First-principles data

crystal, case, method, remark, "IE shift vs. bare film (from bulk Ev, avg. of both faces) [eV]"
"substrate-free Hf0.5Zr0.5O2 film 6 cation layers thick, cut parallel to the (100) plane of the antipolar Pbca crystal", "indexed with a = 10.0 Å, b = 5.2 Å, c = 5.1 Å, alternating Hf/Zr layers, coverage of 3 H2O per 27 Å² surface cell on each side", r2SCAN+rVV10, not checked against measurements; the bare film is only metastable; some molecules are loosely bound and turn easily; sensitive to the arrangement of H, -1.33